Calculations on the surface reaction CHCHCCH2O_ads → CHCHCCHO_ads + H_ads on single-crystal Ru(10-15) with harmonic transition-state theory on optB88-vdW//rev-vdW-DF2 (remark: the same calculation in rev-vdW-DF2 missed its lab check on barriers) yield a log10 of the forward rate coefficient in s⁻¹ at 200 °C of 8.8, a log10 of the forward rate coefficient in s⁻¹ at 300 °C of 9.7, a log10 of the forward rate coefficient in s⁻¹ at 400 °C of 10.3 and a log10(k_rev/s⁻¹) at 300 °C, per site at unit coverages of 5.2.
With harmonic transition-state theory on r²SCAN+rVV10//rev-vdW-DF2, we obtain for the reaction MoOBr* → MoBr* + O* on Mo(110) (remark: the same calculation in rev-vdW-DF2 missed its lab check on barriers; further bonds break past the saddle) a log10 of the forward rate coefficient in s⁻¹ at 200 °C of 9.1, a log10 of the forward rate coefficient in s⁻¹ at 300 °C of 9.7, a log10 of the forward rate coefficient in s⁻¹ at 400 °C of 10.1 and a log10(k_rev/s⁻¹) at 300 °C, per site at unit coverages of 9.1.
Calculations on the reaction cyclo[CH2CH2CH2CH2CH2CH2CH2CH]* → cyclo[CH2CH2CH2CH2CH2CH2CHCH]* + H* on Rh(111) with harmonic transition-state theory on RPBE//rev-vdW-DF2 yield a log10 of the forward rate coefficient in s⁻¹ at 200 °C of 13.0, a log10 of the forward rate coefficient in s⁻¹ at 300 °C of 13.1, a log10 of the forward rate coefficient in s⁻¹ at 400 °C of 13.1 and a log10(k_rev/s⁻¹) at 300 °C, per site at unit coverages of 5.2.
With harmonic transition-state theory on optB88-vdW//rev-vdW-DF2, we obtain for the reaction CH2OH* → CH2* + OH* on Ir(111) (remark: the same calculation in rev-vdW-DF2 missed its lab check on barriers; further bonds break past the saddle) a log10 of the forward rate coefficient in s⁻¹ at 200 °C of 7.9, a log10 of the forward rate coefficient in s⁻¹ at 300 °C of 9.1, a log10 of the forward rate coefficient in s⁻¹ at 400 °C of 9.9 and a log10(k_rev/s⁻¹) at 300 °C, per site at unit coverages of 9.3.